crystal & symmetry & theory & result \\
\hline
HfTa$_7$WCu & P4/nmm & r²SCAN & net magnetization 0.00 μB per atom \\
Tl$_2$Cu$_2$SiTe$_4$ & Ibam & r²SCAN+rVV10 & average volume per atom 27.7 Å^3/atom \\